DFT results

| formula | system | theory | remark | result |
|---|---|---|---|---|
| Si dangling bond (backed by two Ge and one Si) with added NH2 near the interface of HfO2/SiO2 on Si0.75Ge0.25(001) strained to Si | 0.6 Å deep in Si0.75Ge0.25 from interface 4, the bottom (001) face of Si0.75Ge0.25 in contact with SiO2 | HSE06 | one site in one model; the site was built around H, so may be tight; a lower structure may be missing; the passivant also bonds to other atoms; not checked against measurements | binding energy (positive if bound) relative to a free NH2 radical, charge 0 before and after 3.22 eV; binding energy (positive if bound) relative to a free NH2 radical (Fermi level at the VBM of Si0.75Ge0.25) 3.22 eV; binding energy (positive if bound) relative to a free NH2 radical (Fermi level at mid-gap of Si0.75Ge0.25) 3.22 eV; binding energy (positive if bound) relative to a free NH2 radical (Fermi level at the CBM of Si0.75Ge0.25) 2.79 eV |
| Si dangling bond (backed by two O and one Si) with added NH2 near the interface of SiO2 on Si(110) | 1.4 Å into the a-SiO2 from interface 1 | HSE06 | one site in one model; the site was built around H, so may be tight; a lower structure may be missing; not checked against measurements | binding energy (positive if bound) relative to a free NH2 radical, charge 0 before and after 4.34 eV; binding energy (positive if bound) relative to a free NH2 radical (Fermi level at the VBM of Si) 3.72 eV; binding energy (positive if bound) relative to a free NH2 radical (Fermi level at mid-gap of Si) 4.28 eV; binding energy (positive if bound) relative to a free NH2 radical (Fermi level at the CBM of Si) 4.34 eV |